- orthorhombic K2S3 in Pnma, orthorhombic: DFT (PBEsol) (remark: doubtful) conduction-band effective mass 0.69 mₑ
- monoclinic CoRuSi2 in P2_1, monoclinic: DFT (PBEsol) volume 11.9 Å³/atom